Computed values

[r2SCAN+SOC] monoclinic Cu5Au2Pd4 in C2/m: volume per atom = 14 Å^3/atom
[r²SCAN] Nb3Au in P4/mmm, Cu substituting for Au, 1 in 8: average DOS within approximately ±0.4 eV of the Fermi level = 0.871 states/eV per atom